Simulation summary

HgMg₂S₃ in P3m1 by HSE06 → calculated bandgap 2.1 eV
V₃Co₂Pt in P4/mmm by r²SCAN (remark: doubtful) → elastic Debye temperature θD 441.9 K